Simulation summary

* YPd2Ag [Fm-3m]: r2SCAN interband ε_2 at 0.5 eV 37, interband ε_2 at 0.75 eV 16, interband ε_2 at 1 eV 9.1, interband ε_2 at 1.25 eV 5.8, interband ε_2 at 1.5 eV 4.1, interband ε_2 at 2 eV 7.0
* NbMo2Si6 [C222]: r2SCAN interband ε_2 at 3 eV 21, interband ε_2 at 5 eV 22
* Zr4IrCu [P4/mmm]: r2SCAN interband ε_2 at 0.5 eV 78, interband ε_2 at 0.75 eV 62, interband ε_2 at 1 eV 51, interband ε_2 at 1.25 eV 40, interband ε_2 at 1.5 eV 25, interband ε_2 at 2 eV 27
* Na3Ag2Sn4 [C2/m]: r2SCAN interband ε_2 at 3 eV 18, interband ε_2 at 5 eV 4.1
* Ag2Pt2O7 [Fd-3m]: r2SCAN interband ε_2 at 3 eV 3.8, interband ε_2 at 5 eV 6.8
* NiTh5Se4 [I4/m]: r2SCAN+rVV10 interband ε_2 at 3 eV 5.9, interband ε_2 at 5 eV 8.7
* YZn4 [I4/mmm]: r2SCAN interband ε_2 at 0.5 eV 48, interband ε_2 at 0.75 eV 46, interband ε_2 at 1 eV 29, interband ε_2 at 1.25 eV 19, interband ε_2 at 1.5 eV 11, interband ε_2 at 2 eV 6.9
* Hf2CuZn3 [Fmmm]: r2SCAN interband ε_2 at 0.5 eV 15, interband ε_2 at 0.75 eV 9.3, interband ε_2 at 1 eV 16, interband ε_2 at 1.25 eV 20, interband ε_2 at 1.5 eV 21, interband ε_2 at 2 eV 15
* Ag2AuSiS4 [I-42m]: r2SCAN interband ε_2 at 0.5 eV 8.0, interband ε_2 at 0.75 eV 7.8, interband ε_2 at 1 eV 10, interband ε_2 at 1.25 eV 5.7, interband ε_2 at 1.5 eV 1.6, interband ε_2 at 2 eV 1.8
* MgPd7As2Te2 [I4/mmm]: r2SCAN interband ε_2 at 0.5 eV 81, interband ε_2 at 0.75 eV 43, interband ε_2 at 1 eV 44, interband ε_2 at 1.25 eV 40, interband ε_2 at 1.5 eV 28, interband ε_2 at 2 eV 21
* Ca2Ni2Si [Immm]: r2SCAN interband ε_2 at 3 eV 8.5, interband ε_2 at 5 eV 4.4
* Ca2Au6Ge [Fm-3m]: r2SCAN interband ε_2 at 0.5 eV 72, interband ε_2 at 0.75 eV 50, interband ε_2 at 1 eV 24, interband ε_2 at 1.25 eV 13, interband ε_2 at 1.5 eV 9.0, interband ε_2 at 2 eV 15
* La2ScMgO [P4/mmm]: r2SCAN interband ε_2 at 0.5 eV 40, interband ε_2 at 0.75 eV 33, interband ε_2 at 1 eV 35, interband ε_2 at 1.25 eV 22, interband ε_2 at 1.5 eV 16, interband ε_2 at 2 eV 22
* VRuPt2 [P4/mmm]: r2SCAN interband ε_2 at 0.5 eV 41, interband ε_2 at 0.75 eV 39, interband ε_2 at 1 eV 41, interband ε_2 at 1.25 eV 41, interband ε_2 at 1.5 eV 44, interband ε_2 at 2 eV 47
* Sr2MgPd4Sn3 [P-4m2]: r2SCAN interband ε_2 at 0.5 eV 67, interband ε_2 at 0.75 eV 44, interband ε_2 at 1 eV 27, interband ε_2 at 1.25 eV 21, interband ε_2 at 1.5 eV 15, interband ε_2 at 2 eV 8.0
* SrHg3 [P63/mmc]: r2SCAN interband ε_2 at 0.5 eV 105, interband ε_2 at 0.75 eV 37, interband ε_2 at 1 eV 17, interband ε_2 at 1.25 eV 11, interband ε_2 at 1.5 eV 7.0, interband ε_2 at 2 eV 9.2